Simulation summary

When the silicon nitride wet-etch step in which aqueous HF with H₃PO₄ breaks the Si-N bond of the model cluster Si(NH₂)(OH)₂-NH₂ (reactants plus 3 explicit H2O, preformed etchant complex conc. 1 M, associative mechanism) is calculated with ωB97M-V/SMD//B3LYP-D4 (remark: this method missed its lab check), the electronic energy change from the isolated reactants to intermediate 3 (adduct) is -177.8 kJ/mol, the Eel(TS4, Si–N cleavage) − Eel(separated reactants) is -106.2 kJ/mol and the product complex (PC) electronic energy relative to infinitely separated reactants is -208.8 kJ/mol. We ran ωB97M-V/SMD//B3LYP-D4 on Si(NH₂)₂(OH)-NHSiH₃ + NH₂OH (via O) in aqueous solution, Si-N bond cleavage (silicon nitride cluster model) (associative pathway, 3 additional explicit waters, etchant concentration 1 mol/L) (remark: this method missed its lab check) and found that its electronic energy change from the isolated reactants to intermediate 3 (adduct) is -24.4 kJ/mol.